According to ωB97X-D3(BJ), the reaction in which gaseous ScBr3 and Al(N(CH3)2)3 swap ligands to produce gaseous Sc(N(CH3)2)Br2 and Al(N(CH3)2)2Br has a bond length r(Sc–Br) (reactant 1, reacting bond) of 2.41 Å, a Sc–Br Mayer bond order in the first reactant (reacting bond) of 1.12, a Hirshfeld partial charge on the Sc atom of the first reactant of 0.59 e, an internuclear distance of the reacting Al–N bond in the second reactant of 1.78 Å, a Mayer bond index for the Al-N bond that reacts in the second reactant of 1.11 and a q_Hirshfeld(Al) in reactant 2 of 0.58 e.